{"compound": "baddeleyite-type hafnium dioxide", "system": "Se_O center, charge -1, spin 1/2, on the O site with 3 Hf at a mean 2.08 Å, about C1 symmetry, nucleus: O with 3 Hf at 2.03 to 2.18 Å, 2.18 Å from the atom with the most spin", "method": "r²SCAN on HSE06 geometries", "¹⁷O quadrupole coupling constant [MHz]": 1.63, "net spin within the atom's Voronoi cell [electrons]": 0.047}
{"compound": "Si(100)-(2×1):F with F–Si–Si–F dimers", "system": "O atom (in C5H2F6O2; bonded to H and C; donating an H bond to O) of reacted hexafluoroacetylacetone (enol) (inserted into a surface Si-Si bond), coverage 0.85 × 10¹⁴ cm⁻²", "method": "HSE06 ΔSCF on r²SCAN+rVV10 geometries", "remark": "not checked against measurements; other products may be lower", "ΔBE of O 1s with respect to O bonded to H and C in isolated gas-phase hexafluoroacetylacetone [eV]": -1.16}
{"compound": "interstitial O near the interface of amorphous ZrO2 on amorphous Al2O3", "system": "4.4 Å into the amorphous ZrO2 from interface 2, bonded to 2 O + 1 Zr at charge +2, bonded to 3 Zr at charge -2", "method": "HSE", "remark": "one site in one model; the glass itself may hold the carrier; this method missed its lab check; includes rebonding", "vertical defect level above the valence band edge of amorphous ZrO₂, charge state +2 to +1 [eV]": 4.65, "E_relax after vertical transition (+2 → +1) [eV]": 4.24, "mass-weighted atomic displacement on charge capture or emission, ΔQ (+2/+1) [amu^½ Å]": 7.9}
{"compound": "hydroxylated (11̄02)-oriented α-Al₂O₃ slab with 4.1 singly coordinated and 4.1 bridging OH groups per nm²", "system": "O atom (in C5H7O2; bonded to C, and to Al of the surface; accepting an H bond from O; O-C 1.28 Å, O-surface Al 1.99 Å) of reacted acetylacetone (enol) (split into C5H7O2 (on Al) and H (on O)), coverage 0.82 × 10¹⁴ cm⁻²", "method": "r²SCAN ΔSCF on r²SCAN+rVV10 geometries", "remark": "other products may be lower", "E_B(O 1s) (adsorbate-free surface E_vac = 0, calibrated to one experimental line) [eV]": 537.31, "O 1s chemical shift referenced to the substrate's own O 1s line [eV]": 1.49, "O 1s initial-state shift vs. the substrate line [eV]": 1.65, "O 1s final-state shift vs. the substrate line [eV]": -0.16}
{"compound": "H₂O₂* → OOH* + H* on Ir(111) precovered with 2.9 CH₂CHCH₂/nm²", "system": "lateral cell area: 1.03 nm²", "method": "harmonic transition-state theory on r²SCAN+rVV10//rev-vdW-DF2", "remark": "the same calculation in rev-vdW-DF2 missed its lab check on clean surfaces' barriers; any barrier to entering the layer is left out", "log₁₀ of the reaction probability per gas-surface collision at 300 °C, without blocking by the layer": -0.6}
{"compound": "Mo2C", "space_group": "Pbcn", "system": "dissolved Ta, rich limits set by the pure elements or spontaneous vacancies, ignoring other compounds", "method": "optB86b-vdW on r²SCAN geometries", "remark": "not checked against measurements", "activation energy for interstitial diffusion at equilibrium under Mo-rich conditions, referenced to the most stable site [eV]": 7.43, "activation energy for interstitial diffusion at equilibrium under C-rich conditions, referenced to the most stable site [eV]": 7.71}
{"compound": "amorphous InGaZnO4 of low density (5.53 g/cm³)", "system": "O atom (neighbours Ga at 1.86 Å (which has 4 O), In at 2.10 Å (4 O), In at 2.12 Å (5 O); 2.66 Å from the defect) at an O vacancy holding one H (charge 0; as H on metal; the missing O was bonded to 1 In, 1 Ga and 1 Zn; nearest metals Ga at 1.7 Å, Zn at 2.2 Å, In at 2.3 Å, Ga at 2.8 Å and Ga at 3.3 Å)", "method": "LAK on r²SCAN geometries", "remark": "not checked against measurements; a learned potential made the glass; it may ionize in a larger cell; this form is never the stable one in HSE06", "¹⁷O isotropic hfcc [MHz]": -79.0, "smallest-magnitude principal value of the ¹⁷O hyperfine tensor [MHz]": -68.0, "intermediate-magnitude principal component of the oxygen-17 hyperfine interaction [MHz]": -68.0, "¹⁷O hyperfine principal value (largest in magnitude) [MHz]": -101}
{"compound": "beta-trisilicon tetranitride", "space_group": "P6₃/m, No. 176", "system": "B_Si-C_Si, overall spin moment 2 μB when the defect charge is +1, 1 μB when it is 0, metastable arrangement when it is +1", "method": "HSE06 + one-dimensional multiphonon theory", "remark": "such values missed their lab check badly, and real capture can be far faster", "direct MPE hole capture cross section at 300 K (initial charge 0) [cm²]": 2.4e-15, "direct MPE hole capture cross section at 150 K (initial charge 0) [cm²]": 3e-15, "direct MPE hole capture cross section at 450 K (initial charge 0) [cm²]": 2.3e-15, "hole capture coefficient C_p at 300 K by direct multiphonon capture, initial charge state 0 [cm³/s]": 2.7e-08, "local Arrhenius activation energy of the cross-section for capturing a hole at charge 0, near 300 K [eV]": 0.00}